DFT results

SiBr3I on Si-terminated Mo5Si3(110) was studied in RPBE//rev-vdW-DF2 (remark: the same calculation in rev-vdW-DF2 missed its lab check), where its adsorption energy E_ads (negative = bound) equals 0.34 eV and its formation energy ΔEf with respect to gaseous HBr, SiH4, HI and H2 equals -2.21 eV.